Calculated properties

| Compound | Space group | System | Theory | Remark | E_form [eV per atom] |
|---|---|---|---|---|---|
| K6OSSe | P3m1, no. 156 | 1/1 SL | r²SCAN | - | -1.23 |
| Ge2Ni2PdPt | P4mm, no. 99 | 1/1 SL | DFT-LDA | doubtful: it includes the strain energy of another functional's geometry | -0.46 |
| Ir2Mg2TiVZn2 | Pmn21, no. 31 | 2/2 SL | DFT-LDA | - | -0.35 |
| WIrCo2 | Amm2 | - | r²SCAN | - | -0.08 |